Computed values

Within DD-RSH-CAM, a neutral cadmium-site vacancy (site 1 of 4) in Cd7S5Se2 [I-4m2, tetragonal] (28 atoms per supercell) (remark: doubtful: the moment doesn't fit the electron count, so bands are partly filled on this k-mesh) is found to have a computed largest energy gap near the Fermi level of 1.303 eV, a computed highest occupied to lowest unoccupied eigenvalue gap of 0.000 eV, a total magnetic moment per cell of 1 Bohr magnetons and a largest on-site spin moment of 0.368 Bohr magnetons.
Within HSE06, a (110) slab of AuCu4 [I4/mmm, tetragonal] (3.8 Å thick layer) (remark: doubtful) is found to have a WF of 4.79 eV.
Within rMS-RPBEl, a neutral N interstitial in Ti3Nb2Al2C3 [R-3m] (40-atom cell, from the pure elements) (remark: doubtful: it includes the strain energy of another functional's geometry) is found to have a formation energy E_f of 0.08 eV.
Within HISS, a (110) slab of IrNi3 [P4/mmm, tetragonal] (7.3 Å thick layer) (remark: doubtful: the cells may be in different spin or electronic states, so their differences needn't come from the stated change) is found to have a WF of 4.53 eV.